DFT results

When a sheet of Bi2Sb4S4Te5 is calculated with HISS (remark: doubtful), the electron affinity (EA) is 4.49 eV.
We ran PET-OMAD-S (machine-learned potential) on NbMo3As6 in Cm and found that its Hill shear modulus is 72.79 GPa, its polycrystalline Young's modulus (Hill) is 181.6 GPa, its maximum zone-centre phonon frequency ω_max of the modelled cell is 312.3 cm⁻¹, its ΔE_mix vs. C2/m Mo2As3 and C2/m Nb2As3 is -6.112 meV per atom, its νH is 0.247 and its longitudinal sound speed in the polycrystalline material is 5.212 km s⁻¹.